Within DFT-PBEsol, the (100) surface plane of tetragonal CoPtNi2 (space group I4/mmm) (t_film = 5.4 Å) is found to have an average nearest-neighbour interatomic distance of 2.497 Å, a film thickness t from the outermost nuclear positions of 3.603 Å and a shortest interatomic distance d_min of 2.482 Å.
A neutral vacant Hf site (Va(Hf)) (next to 3 Se and 3 Te) in monoclinic Hf3Se4Te2 (space group C2/m) (vs. pure elements, 27 atoms/cell) was studied in HSE06+D3(BJ) (remark: doubtful: it includes the strain energy of another functional's geometry), where its E_form equals 5.4 eV.
A two-dimensional structure of rhombohedral HfSnPtSe6 (space group R3) (2-layer stack) was studied in HSE06+D3(BJ), where its CBM depth below vacuum equals 4.7 eV.
Within r2SCAN+D3(BJ)-ATM, the (100) surface plane of tetragonal thorium nitride chloride (ThNCl) (space group P4/nmm) (t_film = 12.1 Å) is found to have a CBM depth below vacuum of 1.7 eV.
monoclinic La2Pt6Ga (space group C2/m) was studied in DFT-r2SCAN, where its V/N equals 19 A^3/atom.
A neutral vacant S site (Va(S)) (next to 3 Ta) in trigonal TaSn3S2Se6 (space group P3m1) (vs. pure elements, 36 atoms/cell) was studied in DFT-r2SCAN (remark: doubtful: it includes the strain energy of another functional's geometry), where its E_form equals 2.7 eV.
Within DFT-PBEsol, a neutral vacant Sn site (Va(Sn)) in monoclinic Sc2ZnSnN4 (space group Pm) (32-atom simulation cell) is found to have a highest spin magnetic moment among all atomic sites of 0.661 μ_B.
Within DFT (LDA), BeZn3SeTe3 (space group Cm) is found to have a calculated largest E_g near the Fermi energy of 0.950 eV and a calculated E_LUMO − E_HOMO of 0.950 eV.